Simulation summary

B20 RuGe (P213); PBEsol; magnetic moment per atom 0.00 μ_B/atom